Formula & Symmetry & Case & Method & Result \\
\hline
Cl$_2$MgNa$_4$Te$_2$ & I4/mmm & -1.5% uniaxial strain along [110] & PBE & strain-induced change in total energy 0.870 meV/atom; uniaxial stress σ (positive in tension) -0.710 GPa \\
NbO$_8$TaV$_2$ & Immm & +1.6% uniaxial strain along [001] & PBE & net spin moment 0.33 Bohr magnetons per atom \\
AlB$_2$InN$_4$ & P3m1 & - & PBEsol & elastic stiffness constant C$_{13}$ 110.1 GPa; elastic stiffness constant C$_{33}$ 610.6 GPa; elastic stiffness constant C$_{44}$ 83.56 GPa \\
Cl$_2$Co & - & atomically thin sheet & PBEsol & work function 5.87 eV \\